Calculations on NO2Cl in Cmcm with optB86b-vdW yield a formation energy of -0.26 eV/atom.
Experimentally, MnF2 (P42/mnm) has a density of 3.98 g/cm³ (single crystal). Calculations on rutile MnF2 with r2SCAN+U yield a density of 3.89 g/cc.
With r2SCAN+rVV10 with independent particles and r2SCAN+rVV10's gap, we obtain for CsCuTiSe3 in Cmc2_1 (gap: own, wavelength: 589, thickness: 500) an electronic contribution to the relative permittivity at the independent-particle level of 10.29.
Calculations on LiAg in Pnma with PBEsol, fully quasi-harmonic yield a full-QHA α_V/3 at room temperature (PBEsol) of 27.9 10⁻⁶/K.